Simulation summary

Ni, at a pressure of 12 GPa by DFT-r2SCAN -> magnetic moment per atom 0.69 μ_B/atom [experimental value: Ni (fcc, Fm-3m) at ambient pressure: saturation moment per atom = 0.62 μB]
CaZn₂Ga₂ [No. 129], fixed BaZn₂Ga₂ cell by PW91 -> density of states N(E) averaged over approximately EF ± 0.2 eV 0.395 states/eV per atom
NbSn2S3Se3 [P3m1], -4.5% biaxial strain in the (0001) plane, other dimensions held by rev-vdW-DF2 -> density of states at the Fermi energy 0.278 states/eV per atom, total energy per atom referenced to zero strain 49.85 meV/atom, average of the two in-plane principal stresses (tension taken as positive) -8.393 GPa
zinc-blende GaSb [F-43m], -1% biaxial strain in the (001) plane by PET-MAD-S 1.6+D3(BJ) (machine-learned potential) -> volume per atom 28.1 Å³ per atom